Computed values

Task: estimate the SG4 result for PoSe2 (space group C2/m) (remark: doubtful: it includes the strain energy of another functional's geometry).
Answer: ΔH_f -0.03 eV/atom

Q: What does PET-OMat-S (machine-learned potential) give for wurtzite beryllium telluride (+1.5% (11-20) biaxial strain)?
A: The V/N is 23.3 Å^3/atom.

Q: What does PBE0 give for AgNa2Cl3 (space group No. 71) (-1% (001) biaxial strain)?
A: The lowest q = 0 optical phonon frequency ν_opt (minus sign if imaginary) is 57.37 cm-1.

Q: What does MACE-MPA-0 (machine-learned potential) give for MnCuSb (space group No. 129) (remark: doubtful: the cell is unstable against strain in DFT)?
A: The elastic stiffness coefficient c11 is 17.66 GPa, the elastic stiffness coefficient c12 is 69.36 GPa, the elastic stiffness coefficient c13 is 57.87 GPa, the elastic stiffness coefficient c33 is 138.6 GPa and the elastic stiffness coefficient c44 is 35.73 GPa.

Q: What does AM05 give for tantalum arsenide (space group No. 109) (uniaxial strain ∥ [001]: +1.5%, transverse dimensions constant)?
A: The lowest q = 0 optical phonon frequency ν_opt (minus sign if imaginary) is 123.6 cm-1.

Q: What does r²SCAN give for AlLa5 (space group No. 65)?
A: The V/N is 33.0 Å^3/atom.

Task: estimate the vdW-DF3-opt1 result for In2CuAg3 (space group No. 6).
Answer: ΔH_f 0.00 eV/atom

Q: What does rMS-RPBEl give for SnCaO2S (space group No. 99)?
A: The m_e* is 0.16 m_e.

Task: estimate the r²SCAN result for barium trisulfide (space group No. 41).
Answer: lowest q = 0 optical phonon frequency ν_opt (minus sign if imaginary) 44.37 cm-1, mean clamped-ion dielectric constant 4.530 and zero-frequency electronic refractive index (directional average) 2.128

Q: What does LDA give for IrLi3O4 (space group No. 65) (remark: not the ground state)?
A: The D(E) averaged from about 0.2 eV below to about 0.2 eV above E_F is 0.449 states/eV per atom, the spin polarization near the Fermi level is 4.76 % and the largest atomic spin magnetic moment is 0.669 Bohr magnetons.

Task: estimate the AM05 result for AlPt2Mo (space group No. 123).
Answer: calculated band gap 0.00 eV

Q: What does r²SCAN give for yttrium orthoferrite (space group No. 167)?
A: The ΔH_f is -2.68 eV/atom.

Task: estimate the r²SCAN result for Cd3STe2 (space group C2).
Answer: crystallographic density D_x 6.105 g/cm^3, average nearest-neighbor distance ⟨d_NN⟩ 2.735 Å, a-axis length 7.431 Å, lattice constant b 4.513 Å, c-axis length 10.13 Å and lattice angle β of the conventional cell 90.00 deg

Q: What does r²SCAN give for InAlPBi (space group No. 17)?
A: The G_H is 27.41 GPa, the VRH Young's modulus is 70.41 GPa, the ν (Hill average) is 0.284, the aggregate compressional wave velocity V_P is 4.042 km/s, the shear sound speed (polycrystalline) is 2.219 km/s and the elastic Debye temperature θ_D is 241.2 K.

Q: What does CAM-B3LYP give for Ga6In2Se7S (space group No. 156) (+1% equibiaxial strain in (0001), other strain components zero)?
A: The calculated band gap is 3.75 eV.

Task: estimate the HSE result for Rb2KAu3Bi2 (space group R-3m) (at 1 GPa).
Answer: calculated direct gap E_g,dir 1.650 eV